Simulation summary

## β-Si3N4(0001) (NH2 6.0 nm⁻², NH 6.0 nm⁻²) with an added HF loading of 1.3 nm⁻², recoil ejection of H from the surface, kick along the outward normal to the H atom and not to its ligands, which has 1 H-F bond to the surface or its ligands and lies 1.54 Å below the highest atom, 1.50 nm² cell at 0 K
HSE06 on r2SCAN geometries results
remark: not checked against measurements
frozen-atom removal energy (to take neutral H far away with every atom frozen): 5.63 eV

## Cu2O(111) (clean surface), surface Cu atom (bonded to 2 H and O, and to Si of the adsorbate; 0.3 Å below the adsorbate-free surface's top heavy atom) beside reacted SiH2(NEt2)2 (split into C8H21N2Si (on Cu and O) and H (on Cu)), adsorbed at an areal density of 0.81/nm²
PBEsol ΔSCF on r2SCAN+rVV10 geometries results
remark: its lab check passed, but had no case like this; another termination may be more stable; the surface is metastable, as it has a lower form; includes a rearrangement of the slab; its calibration, in a metal, may not carry over; other products may be lower; less sure for a transition metal in a compound
core-level Cu 2p3/2 binding energy (from the vacuum level of the adsorbate-free surface, calibrated to one measured line): 938.12 eV

## the reaction HCOOH* → CHOH* + O* on Ru(0001) precovered with 1.9 chd per nm², 1.59 nm² cell, chd: 1,3-cyclohexadiene
RPBE//rev-vdW-DF2 results
activation barrier from the adsorbed reactant: 0.93 eV

## Ga-Zn-O in the amorphous phase (Ga:Zn at. ratio 5:1), Ga atom (bonded to 5 O; 3.48 Å from the defect) at an O vacancy holding one H (charge +1; as H on metal; the missing O was bonded to 2 Ga and 1 Zn; nearest metals Ga at 2.0 Å, Ga at 2.0 Å, Zn at 2.6 Å, Ga at 3.1 Å and Ga at 3.3 Å)
HSE06 on r2SCAN geometries results
remark: such values missed their lab check; a learned potential made the glass; the sign means little, as η is near 1
quadrupole coupling C_Q of ⁷¹Ga: -17.6 MHz

## low quartz (silica), F_O-Mg_Si associate, N↑ − N↓ equivalent to 0 μB at q = +1 and 1 μB at q = 0
DD-r2SCAN results
remark: it has rearranged away from the named sites
transition level above valence band (+1/0): 2.46 eV
transition level below conduction band (+1/0): 8.12 eV

## CH2 on F-precovered Mo(110) (10.7 F/nm²), surface cell area 1.12 nm²
optB88-vdW//rev-vdW-DF2 results
remark: the same calculation in rev-vdW-DF2 missed its lab check on clean surfaces; the layer rearranges into a higher form than its reference, and a lower one may exist; the layer has a lower arrangement that the search missed
formation energy (against CH4(g) and H2(g)): 0.52 eV
change in adsorption energy from the clean surface (positive if weaker): 0.22 eV

## inverse spinel zinc orthostannate (P4_122), Re-on-Sn substitution
r2SCAN with HSE06 band edges results
highest stable charge: 3 e
lowest stable charge: 0.00 e

## hafnium oxide (Pca21, #29), Si_Hf-Ta_Hf associate, q = +1, point group C1
r2SCAN results
remark: the structure may be metastable in r2SCAN
mean distance from Si to 4 O neighbours (for the defect's Si): 1.677 Å
net spin moment: 0 μB

## 4H-silicon carbide, complex of Mg replacing Si and vanadium replacing Si, 4H polytype, charge 0, spin 1/2, on the hexagonal site of Si and the quasi-cubic site of Si, about C1 symmetry, nucleus: Si with 4 C at 1.86 to 1.89 Å, 1.86 Å from the atom with the most spin
r2SCAN on HSE06 geometries results
net spin on the atom (in its Voronoi cell): 0.001 electrons

## Si2N2O (Cmc21), B on Si's site next to P on Si's site, charge +1, spin 1/2, about C1 symmetry, nucleus: P with 1 O at 1.56 Å and 3 N at 1.63 to 1.66 Å, part of the defect, 4.17 Å from the atom with the most spin
HSE06 results
remark: not fully relaxed; the isotropic part lacks core polarization
principal ³¹P hyperfine value (smallest in size): 3.30 MHz
principal ³¹P hyperfine value (middle in size): 3.49 MHz
principal ³¹P hyperfine value (largest in size): 5.87 MHz

## clean Pd(111) single-crystal surface, ordered monolayer of the carboxylic acid C9H18O2 (R-COOH → RCOO* + ½ H2, R = octyl), 5.09 molecules/nm², 1 per cell
optB88-vdW on rev-vdW-DF2 geometries results
remark: not checked against measurements; r2SCAN+rVV10's magnetism here may be an artefact; noisy by about 0.05 eV
work function of the uncoated surface: 5.59 eV

## V_O with added N near the a-La2O3/a-HfO2 interface, z = 0.5 Å into amorphous HfO2, with z = 0 at interface 1
r2SCAN results
remark: one site in one model; includes a wider rearrangement of the stack; not checked against measurements
binding energy (positive if bound) relative to a free N atom (charge +1 before and after): 4.43 eV

## HZO (Pc, #7), N_O center, O site, CN = 2 Hf + 1 Zr, ⟨d⟩ = 2.11 Å, M = 1 μB (q = +2) and 0 μB (q = +1), metastable geometry for q = +1
HISS results
remark: such values missed their lab check
emission width at 0 K (electron capture at charge +2): 0.57 eV

## zinc-blende InP (F-43m), N migration by the interstitial mechanism, path: the lowest for long-range travel, charge +1
HSE06 results
remark: a change of spin could lower the barrier
migration barrier: 1.64 eV

## RhAl (Pm-3m), Mo migration by the vacancy mechanism, on Rh's site, paired with a vacancy of Rh
optB86b-vdW on r2SCAN geometries results
remark: the same calculation in r2SCAN missed its lab check
activation energy of diffusion at a fixed vacancy concentration: 3.40 eV

## amorphous In-Ga-Zn-O (In:Ga:Zn = 3:2:1), O atom (bonded to 3 In and 1 Ga; 3.53 Å from the defect) at interstitial H (charge +1; as a hydroxyl; nearest metals Ga at 2.4 Å, In at 2.6 Å, Ga at 2.7 Å, Ga at 3.1 Å and Ga at 3.2 Å)
r2SCAN results
remark: not checked against measurements; a learned potential made the glass; includes a lasting rearrangement of the glass; without the cell's charged background, about 0.2 eV higher per unit of positive charge; with the core hole its sign may differ
initial-state O 1s binding-energy shift (relative to its element's mean in the defect-free film): 0.36 eV
initial-state O 1s binding-energy shift (relative to the same atom without the defect): 0.13 eV

## am-Ga2O3, O atom (bonded to 3 Ga at 1.87 to 1.91 Å) (the lower in coupling of 2 such), undefected host, quenched structure no. 7
r2SCAN with semicore states results
remark: such values missed their lab check; a learned potential made the glass
quadrupole coupling C_Q of ¹⁷O: 6.29 MHz

## aqueous cleavage of the Si-H bond of Si(OH)-H on an edge of a ten-atom cage cut from silicon and capped with H, as on a (100) face (a cluster model of silicon) by F⁻ with NH4⁺, explicit solvation by 3 extra waters, 1 molar etchant in preassociated form, associative channel
LC-ωPBE-D3(BJ)/SMD//B3LYP-D4 results
remark: this method missed its lab check
Gibbs energy of the reactant complex relative to the separated reactants (25 °C): 15.3 kJ/mol
Gibbs energy of the intermediate relative to the separated reactants (adduct, 25 °C): 40.5 kJ/mol
Gibbs energy of the second transition state relative to the separated reactants (Si-H breaks and H transfer, 25 °C): 78.5 kJ/mol
Gibbs energy of the product complex relative to the separated reactants (25 °C): -38.6 kJ/mol

## CF4/Pt(111)
rev-vdW-DF2 results
zero-point energy change on adsorption: 0.02 eV
net Bader charge on the adsorbate: -0.03 e
work function change on adsorption (one adsorbate per 1.29 nm²): -0.07 eV
highest harmonic wavenumber of the adsorbate: 1187 cm-1

## amorphous In-Ga-Zn-O (In:Ga:Zn = 1:4:1), O atom (bonded to 2 In and 2 Ga; 3.70 Å from the defect) at interstitial H (charge -1; as H on metal; nearest metals Ga at 1.6 Å, Zn at 1.8 Å, Ga at 2.8 Å, Ga at 2.9 Å and Ga at 3.0 Å)
r2SCAN results
remark: not checked against measurements; a learned potential made the glass; usually not the lowest form at this charge; without the cell's charged background, about 0.2 eV higher per unit of positive charge; with the core hole its sign may differ
initial-state O 1s binding-energy shift (relative to its element's mean in the defect-free film): -0.27 eV
initial-state O 1s binding-energy shift (relative to the same atom without the defect): -0.11 eV

## amorphous In-Ga oxide (In:Ga = 1:5), O atom (bonded to 1 In and 2 Ga; 3.82 Å from the defect) at interstitial H (charge +1; as a hydroxyl; nearest metals Ga at 2.4 Å, Ga at 2.5 Å, Ga at 2.9 Å, In at 3.0 Å and Ga at 3.1 Å)
HSE06 on r2SCAN geometries results
remark: such values missed their lab check; a learned potential made the glass; includes a lasting rearrangement of the glass
quadrupole coupling C_Q of ¹⁷O: 5.29 MHz

## Ir_i in amorphous HfAl2O5, defect charge 0, ensemble average over cells
r2SCAN results
remark: not checked against measurements; a learned potential made the glass; a lower path may be missing; the glass settles at the lowest site, which raises the barrier
barrier to migrate 10 Å from its lowest site: 2.65 eV

## abstraction reaction of Al(CH3CH(CH3)O)(CH3)2 with Cl in the gas phase, yielding Al(CH3C(CH3)O)(CH3)2 and HCl
r2SCAN-D4//ωB97X-D3(BJ) results
reaction enthalpy at 298 K: -65.2 kJ/mol

## amorphous In-Ga-Zn-O (In:Ga:Zn = 5:1:6), H atom (neighbours Zn at 1.60 Å (which has 3 O), Zn at 1.72 Å (4 O); nearest O at 2.66 and 2.70 Å) at interstitial H (charge -1; as H on metal; nearest metals Zn at 1.6 Å, Zn at 1.7 Å, In at 3.1 Å, In at 3.4 Å and Zn at 3.4 Å)
LAK on r2SCAN geometries results
remark: such values missed their lab check, which had only other elements; a learned potential made the glass; usually not the lowest form at this charge; includes a lasting rearrangement of the glass
quadrupole coupling C_Q of ²H: 0.070 MHz
field-gradient asymmetry η: 0.46